Computed values

compound; space group; method; remark; MnBi2FeO6–MnSc2FeO6 mixing energy (R-3 endmembers as reference) [meV/atom]
MnScBiFeO6; R3; r²SCAN; doubtful: the cell and its end members may not have kept one structure; 22.48